Simulation summary

* ScSeCl (space group No. 59): r2SCAN+D4 formation energy -2.20 eV per atom
* Li2Si4O9 (lithium tetrasilicate) (space group No. 37): r²SCAN formation energy -2.90 eV per atom
* Hf2N2Te (space group P-3m1): r2SCAN+rVV10 formation energy -1.70 eV per atom
* ordered In0.5Al0.5N (space group No. 33): HSE formation energy -0.70 eV per atom
* Na4AlSe3 (space group C2/m): r2SCAN+rVV10 formation energy -1.18 eV per atom
* CdSn2O5 (space group No. 63): HSE formation energy -1.47 eV per atom
* CuInSiS4 (space group No. 82): r2SCAN+rVV10 formation energy -0.68 eV per atom
* BeB2O4 (space group No. 9): r²SCAN formation energy -2.68 eV per atom
* Li5AlTe4 (space group No. 11): r²SCAN formation energy -1.04 eV per atom
* Al4Si33C36 (space group No. 156): r²SCAN formation energy -0.22 eV per atom
* LaCuTeSe (space group No. 156): r2SCAN+rVV10 formation energy -1.31 eV per atom
* BaCr5Te2Se6 (space group C2/m): r²SCAN formation energy -0.94 eV per atom
* Bi9VO16 (space group No. 81): r²SCAN formation energy -1.46 eV per atom
* NaMn11Ge11O32(CO4) (space group No. 1): HSE formation energy -1.79 eV per atom
* Ca2Sb2O7 (calcium pyroantimonate) (space group No. 152): HSE formation energy -2.17 eV per atom
* TaVHgC (space group No. 164): r²SCAN formation energy -0.40 eV per atom